- GeSe in non-crystalline form, reaction Ge-Ge + HF → Ge-F + H-Ge of one molecule with one Ge-Ge bond, at one representative 2.53 Å bond, attacked Ge coordinated to 2 Se and 2 Ge, leaving Ge coordinated to 2 Se and 2 Ge at 95°, 108° and 139° to that bond: PBE0-D3(BJ) on r2SCAN+rVV10 geometries (remark: a learned potential made the glass) calculated gap of the cell at Γ (before the molecule comes) 1.99 eV, calculated gap of the cell at Γ (with the molecule beside it, before it reacts) 1.99 eV, calculated gap of the cell at Γ (at the transition state) 1.68 eV, calculated gap of the cell at Γ (in the product) 1.75 eV
- bilayer of BiTeCl (Te-Bi-Cl from the bottom) in AbC BaC stacking, site order: bottom to top, uppercase = anion: HSE06-D3(BJ) on r2SCAN+rVV10 geometries (remark: not checked against measurements) electrostatic potential step (vacuum above minus below) -2015.4 mV
- beta-trisilicon tetranitride, silver atom occupying a silicon lattice site, charge -2, spin 1/2, about Cs symmetry, nucleus: Si with 4 N at 1.66 to 1.75 Å, 3.13 Å from the atom with the most spin: PBEsol on HSE06 geometries (remark: the isotropic part lacks core polarization) isotropic ²⁹Si hyperfine coupling a 9.55 MHz, axial ²⁹Si hyperfine coupling b (A∥ = a + 2b) -1.35 MHz
- cubic scandium sesquioxide, potassium interstitial: r²SCAN distance from the K atom to its nearest neighbour, O (charge 0) 2.31 Å
- 2H-WSe2 (P63/mmc) with Cl on 1.56% of the Se sites (5.0×10²⁰ cm⁻³), bulk layered crystal, periodic array of neutral dopants, at the undoped r2SCAN+rVV10 lattice, no spin-orbit coupling: LAK on r2SCAN+rVV10 geometries (remark: not checked against measurements) Fermi level above the conduction band edge (undoped host with as many electrons in jellium) 0.134 eV
- single W atom adsorbed at the B step edge (triangular microfacet) of Mg(0001): transition-state theory on r2SCAN+rVV10 (remark: this method missed its lab check on barriers; the search for paths was incomplete; the adatom is metastable, as it's lower once it enters or rearranges the surface; a saddle lies slightly off the traced path; functionals disagree on its spin; the prefactor is assumed, and may be tenfold off; only a scale, as the barrier is under 3 kT) rate per path of hopping along the step's foot (400 °C) 8.4e+10 s⁻¹
- HfF4(100) surface, ligand transfer F* + HCOOH → HCOO* + HF, which hands HCOO to a top Hf atom (originally bonded to 6 F), cell area 1.52 nm²: HSE06-D3(BJ)//r2SCAN+rVV10 (remark: r2SCAN+rVV10 missed its lab check on barriers; the product has a lower form) overall barrier (largest rise from any state to a later one, desorption included) 1.68 eV
- single O vacancy near where Al2O3 meets the In-terminated (001) face of InP, 0.1 Å into the amorphous Al2O3 from interface 1, the upper cation-terminated (001) face of InP against Al2O3, total charge 0, reaction: the O vacancy + H2 → 2 H on its cations: HISS + transition-state theory with a kT/h prefactor (remark: one path at one site in one model; the products have a lower arrangement; not checked against measurements) log10 of the zero-point-corrected reverse rate per second (at 125 °C) -2.4, log10 of the zero-point-corrected reverse rate per second (at 400 °C) 4.1
- 4H-carborundum, titanium atom occupying a silicon lattice site adjacent to a scandium atom occupying a silicon lattice site, 4H polytype, charge 0, spin 1/2, on the quasi-cubic site of Si and the quasi-cubic site of Si, about C1 symmetry, nucleus: Sc with 4 C at 2.08 to 2.17 Å, part of the defect, 2.17 Å from the atom with the most spin: DD-PBE0 on HSE06 geometries net spin on the atom (in its Voronoi cell) 0.098 electrons
- transfer of CH3CH(CH2)CH3 from adsorbed Al(CH3CH(CH2)CH3)F to the Al-terminated NiAl(100) surface leaving adsorbed AlF: harmonic transition-state theory on rev-vdW-DF2 (remark: this method missed its lab check on barriers; the saddle has no imaginary mode on a rigid slab; the barrier may be too low, as DFT didn't follow the whole path) log10 of the forward rate constant in s⁻¹ (200 °C) 8.8, log10 of the forward rate constant in s⁻¹ (300 °C) 9.4, log10 of the forward rate constant in s⁻¹ (400 °C) 9.9, log10 of the backward rate constant in s⁻¹ (300 °C, per site at unit coverages) 5.6
- W/o-Hf0.5Zr0.5O2/W stack in short circuit ((001)-oriented Pca2_1 film, (110)-oriented metal), 8 cation planes thick, ordered alloy, bcc W strained to fit the film, abrupt single-domain model, polarization counted from cubic fluorite, with Ta in place of all the outermost cations and 1/2 O added for each outermost cation at its top interface, polarized toward the top interface: PBEsol on r2SCAN+rVV10 geometries (remark: not checked against measurements) out-of-plane electric field in the film (negative if it opposes the polarization) -0.9 MV/cm
- θ-aluminum(III) oxide, magnesium atom occupying an aluminum lattice site adjacent to a fluorine atom occupying an oxygen lattice site, charge +1, spin 1/2, on the O site with 3 Al at a mean 1.83 Å and the Al site with 6 O at a mean 1.93 Å, about C1 symmetry, nucleus: Al with 4 O at 1.73 to 1.83 Å, 1.83 Å from the atom with the most spin: HSE (remark: HSE06, which gave the structure, may spread the hole too far; the isotropic part lacks core polarization) isotropic ²⁷Al hyperfine coupling a -22.0 MHz, axial ²⁷Al hyperfine coupling b (A∥ = a + 2b) 1.30 MHz
- wurtzite gallium mononitride (P6_3mc), manganese atom occupying a gallium lattice site adjacent to a calcium atom occupying a gallium lattice site, charge -1, spin 2, about Cs symmetry, nucleus: Ga with 4 N at 1.94 to 1.95 Å, 3.12 Å from the atom with the most spin, mean of 2 alike: PBEsol on HSE06 geometries (remark: the sign means little, as η is near 1) quadrupole coupling eQVzz/h of ⁶⁹Ga 2.49 MHz
- magnesium diffusion in bulk face-centered cubic rhodium: r²SCAN (remark: this method missed its lab check) activation energy including any defect formation 3.59 eV
- reaction 2 Ni(CH2CHCH2)2(g) + 3 Al(CH3)3(g) → Ni2Al3(s) + 4 CH3CHCH2(g) + 13/4 C2H4(g) + 5/2 CH4(g): RPBE//rev-vdW-DF2 (remark: this method missed its lab check, putting depositions too far uphill) electronic reaction energy -4.78 eV, reaction free energy with each gas at 1 bar (200 °C) -7.15 eV, reaction free energy with each gas at 1 bar (300 °C) -7.66 eV, reaction free energy with each gas at 1 bar (400 °C) -8.15 eV
- hafnium zirconate (HfZrO4) (Pc), fluorine atom occupying an oxygen lattice site adjacent to a fluorine atom occupying an oxygen lattice site, polar orthorhombic phase, Hf and Zr in alternate (001) planes, charge +1, spin 1/2, on the O site with 1 Hf and 2 Zr at a mean 2.11 Å and the O site with 2 Hf and 1 Zr at a mean 2.11 Å, about C1 symmetry, nucleus: Zr with 7 O at 2.06 to 2.26 Å, 3.42 Å from the atom with the most spin: r2SCAN on HSE06 geometries (remark: this charge is never the stable one) net spin on the atom (in its Voronoi cell) 0.027 electrons
- Al(CH3CH(CH2)CH3)2(EtCp)(a) → Al(CH3CH(CH2)CH3)(EtCp)(a) + CH3CH(CH2)CH3(a) on aluminum/Ru-terminated RuAl(110): harmonic transition-state theory on r2SCAN+rVV10//rev-vdW-DF2 (remark: the same calculation in rev-vdW-DF2 missed its lab check on barriers; an adsorbate's ring lies on the surface, and has nearly left its metal; the slab's lower magnetic state isn't used) log10 of the forward rate constant in s⁻¹ (200 °C) 9.2, log10 of the forward rate constant in s⁻¹ (300 °C) 10.0, log10 of the forward rate constant in s⁻¹ (400 °C) 10.5, log10 of the backward rate constant in s⁻¹ (300 °C, per site at unit coverages) 7.0
- a-SiO_x with x = 1.75 (simulation cell: Si40O70), reaction Si-O + HCl → Si-Cl + H-O of one molecule with one Si-O bond, at one Si–O bond (1.65 Å) chosen for its low-lying transition state, where the attacked Si has 3 O and 1 Si neighbors and the leaving O has 2 Si neighbors and a bond angle of 135°: rev-vdW-DF2 on r2SCAN+rVV10 geometries (remark: the same calculation in r2SCAN+rVV10 missed its lab check on reaction energies; the glass is a bond-switching model) reaction energy (from the free gas and the empty glass, negative if favourable) -0.21 eV
- wurtzite zinc monoxide, sodium atom occupying a zinc lattice site adjacent to a silver atom occupying a zinc lattice site, ground-state structure at each charge state q: r²SCAN (remark: the pair may not be bound; not checked against measurements) lowest principal value of the elastic dipole (positive if it expands the crystal) (charge -2, Fermi level at the valence band top) 9.0 eV, middle principal value of the elastic dipole (positive if it expands the crystal) (charge -2, Fermi level at the valence band top) 10.2 eV, highest principal value of the elastic dipole (positive if it expands the crystal) (charge -2, Fermi level at the valence band top) 10.7 eV
- PbTiO3 (perovskite, 8 f.u. cell, 6 Zr in place of Ti), one SQS realization, stress-free, space group Cc, pseudocubic lattice axes a ≤ b ≤ c, monodomain at 0 K, mechanically clamped: LDA (remark: the same calculation in r2SCAN+rVV10 missed its lab check; the cell is polar, so this may be a frozen ferroelectric's response) mean static permittivity 83.5, static permittivity along a 93.7, static permittivity along b 93.7, static permittivity along c 63.1
- bare MgO(100), Si atom (bonded to 2 H and 2 N, and to O of the surface) of intact adsorbed SiH2(NHtBu)2, coverage 0.71 per nm²: PBEsol ΔSCF on r2SCAN+rVV10 geometries (remark: not checked against measurements) core-level Si 2p3/2 binding-energy shift (relative to Si bonded to 2 H and 2 N in gaseous SiH2(NHtBu)2) -0.80 eV
- initially bare Si(100), with buckled dimers (p(2×2)), then modified (added HCl: 6.8 per nm²), recoil ejection of Cl from the surface, kick along the outward normal to the Cl atom, which has 1 Cl-Si bond to the surface and is outermost, 1.18 nm² cell at 0 K: r²SCAN length of its Cl-Si bond to the surface (before the kick) 2.04 Å, Bader charge of the kicked Cl (before the kick) -0.73 e
- ZrCl4 adsorbed on bare ZrN(100), coverage 0.73 per nm², intact: r2SCAN+rVV10 deformation energy of the surface 0.74 eV, deformation energy of the adsorbate 2.90 eV, interaction energy of the deformed adsorbate and surface -8.94 eV, nonlocal dispersion term of the adsorption energy -0.66 eV, zero-point energy change on adsorption 0.03 eV, highest harmonic wavenumber of the adsorbate 301 cm-1
- monoclinic hafnium(IV) oxide (P2_1/c), hydrogen interstitial adjacent to a tungsten atom occupying a hafnium lattice site, total magnetic moment 1 μB for q = +2 and 2 μB for q = +1, metastable configuration at q = +1: r²SCAN (remark: the spin is unsure; the pair isn't bound at some charges; such values missed their lab check) emission width at 0 K (electron capture at charge +2) 0.53 eV
- Si-N bond breaking by aqueous NH4⁺/HF2⁻ etchant in the Si nitride model cluster Si(NH2)F2-N(SiH3)2, associative route in 1 M pre-associated etchant with 3 extra explicit solvent waters: r2SCAN-D4/SMD//B3LYP-D4 (remark: this method missed its lab check; in ωB97M-V/SMD it lies below a neighboring minimum, so is no barrier from that side) Gibbs energy of the first transition state relative to the separated reactants (Si-F forms and H transfer, 25 °C) 28.0 kJ/mol, Gibbs energy of the fourth transition state relative to the separated reactants (H transfer, 25 °C) -61.2 kJ/mol
- α-cristobalite SiO2(101) with 4.9 single silanols per nm², band of the antisymmetric Si-O stretch of O bonded to two Si (one mode per cell) at the reacting site before the step O-SiMe3* + WF6 → O-WF5* + SiMe3F (earlier: SiMe3(NMe2) binds at O-H and loses NMe2 as HNMe2), 1.6 nm² cell: r2SCAN+rVV10 (remark: not checked against measurements) infrared intensity (per cell, field normal to the surface) 390 km/mol
- dimolybdenum nitride (Mo2N) (I4_1/amd), free-standing 0.93 nm diameter [100] nanowire, modeled as a periodic Mo16N8 cell of 24 atoms: r²SCAN (remark: this method missed its lab check on elements' work functions) work function 3.68 eV
- polar orthorhombic ZrO2 (space group 29) with cation-site Na at 6.25% and compensating O vacancies on 4.69% of the O sublattice, cell and ions relaxed to zero stress, single Zr30Na2O61 SQS cell, single-domain state, 1 along the long axis, 3 along P measured from the fluorite phase: r2SCAN+rVV10 (remark: not checked against measurements) piezoelectric constant d33 -0.9 pm/V, piezoelectric constant d31 0.0 pm/V, piezoelectric constant d32 -4.0 pm/V, piezoelectric constant d15 0.8 pm/V, piezoelectric constant d24 8.8 pm/V, piezoelectric constant d33,f of a clamped film (along c) -2.28 pm/V
- the reaction SiCl2* → SiCl* + Cl* on Mo/Si-terminated tetragonal MoSi2(110): RPBE//rev-vdW-DF2 (remark: not checked against measurements) reaction energy (each species adsorbed separately) -0.35 eV
- amorphous Ga2O3, O atom (bonded to 3 Ga; 2.86 Å from the defect) (the lower in coupling of 2 such) at interstitial H (charge +1; as a hydroxyl; nearest metals Ga at 2.5 Å, Ga at 2.5 Å, Ga at 2.8 Å, Ga at 2.9 Å and Ga at 3.2 Å): HSE06 on r2SCAN geometries (remark: such values missed their lab check; a learned potential made the glass; includes a lasting rearrangement of the glass) quadrupole coupling C_Q of ¹⁷O 5.37 MHz
- rutile titanium(IV) oxide, osmium atom occupying a titanium lattice site, charge 0, spin 1, about D2h symmetry, nucleus: Os with 6 O at 1.95 to 2.01 Å, part of the defect and with the most spin: HSE net spin on the atom (in its Voronoi cell) 1.438 electrons, net s spin on the atom (in its PAW sphere) 0.069 electrons, net p spin on the atom (in its PAW sphere) 0.011 electrons, net d spin on the atom (in its PAW sphere) 1.453 electrons, net f spin on the atom (in its PAW sphere) -0.011 electrons
- reaction Al(Me-amd)I* → AlI* + Me-amd* on Al/Cu-terminated η2-CuAl(001) (axes b < c < a), Me-amd: N,N'-dimethylacetamidinate: rev-vdW-DF2 (remark: this method puts whole depositions too far uphill) reaction energy (each species adsorbed separately) 0.36 eV